DFT results

We ran LAK ΔSCF on r2SCAN geometries on the metal atom (of those within 4 Å) whose 1s level changes most at interstitial H (charge +1) in amorphous indium gallium zinc oxide with an atomic ratio of In:Ga:Zn = 4:1:1 (remark: not checked against measurements; a learned potential made the glass; some sites aren't minima in HSE06; some sites include a lasting rearrangement of the glass) and found that its scatter (1σ) of the core-level In 3d binding-energy shift (over 13 sites where that is In) is 0.28 eV. We ran LAK ΔSCF on r2SCAN geometries on the nearest metal to an H on metal at an O vacancy holding one H (charge -1; with two electrons trapped on metals) in amorphous indium gallium zinc oxide with an atomic ratio of In:Ga:Zn = 10:1:1 (remark: not checked against measurements; a learned potential made the glass; most sites may ionize in a larger cell; some sites include a lasting rearrangement of the glass; most sites are probably less stable than at charge +1) and found that its scatter (1σ) of the core-level In 3d binding-energy shift (over 7 sites where that is In) is 0.13 eV.